Q: What does HSE03 give for the (11-20) surface plane of ZrTa2WC4 (space group R3m, rhombohedral) (4.7 Å thick) (remark: doubtful: it includes the strain energy of another functional's geometry)?
A: The surface energy is 3.40 J/m2.